Simulation summary

orthorhombic La$_6$Rh$_5$ in Pnnm, orthorhombic by r²SCAN -> bulk modulus 67 GPa